Q: What does r2SCAN meta-GGA give for Ba2Pt2In intermetallic [Immm, No. 71] (remark: metallic, and in good metals electrons carry most of the heat)?
A: The ratio of bulk to shear moduli (K/G) is 2.77, the longitudinal wave velocity is 3.04 km s⁻¹, the transverse sound velocity is 1.50 km s⁻¹, the Debye sound velocity vD is 1.68 km s⁻¹, the T_Debye is 166 K and the minimum lattice thermal conductivity is 0.37 W m-1 K-1.

Task: estimate the r2SCAN+rVV10 result for indium aluminum arsenide (In2AlAs3) [I-4m2, No. 119].
Answer: second-order elastic constant C11 117 GPa, second-order elastic constant C12 29.0 GPa, second-order elastic constant C13 51.1 GPa, second-order elastic constant C33 93.3 GPa, second-order elastic constant C44 43.1 GPa and second-order elastic constant C66 22.0 GPa

Task: estimate the r2SCAN meta-GGA result for K2PdS8O26 [P-1, No. 2].
Answer: shortest S–O bond length 1.42 Å, shortest Pd–O bond length 2.02 Å and shortest K–O bond length 2.79 Å

Task: estimate the r2SCAN+rVV10 shifted to the HSE06 gap result for Fr2NpCl6 [P-3m1].
Answer: ordinary refractive index at 589 nm 1.77 and index of refraction for c-polarized light (589 nm) 1.76

Task: estimate the r2SCAN meta-GGA result for CaPd3 [R-3m].
Answer: nearest-neighbour spacing d(Pd–Pd) 2.65 Å and shortest Ca–Pd bond length 3.05 Å

Q: What does r2SCAN meta-GGA give for Hf4ZnC2Bi [P-6m2, No. 187]?
A: The average QTAIM charge of Hf is 1.64 e, the average QTAIM charge of Zn is -1.07 e, the average QTAIM charge of C is -2.29 e and the average QTAIM charge of Bi is -0.89 e.

Task: estimate the r2SCAN meta-GGA result for WMnPt6 [P4/mmm].
Answer: electronic density of states at the Fermi level N(EF) 0.51 per eV per atom

Task: estimate the r2SCAN meta-GGA result for tungsten iridium boride (WIrB4) [P-6m2, No. 187].
Answer: CIELAB lightness L* 69, a* -5, b* (CIELAB color) -5 and metric chroma C*ab 7